DFT results

We ran WC on tetragonal Au2ZrAl (P4/mmm) (remark: doubtful) and found that its density of states within about 0.2 eV of the Fermi level is 0.640 states/eV per atom and its mean Fermi velocity is 5.639 10⁵ m/s.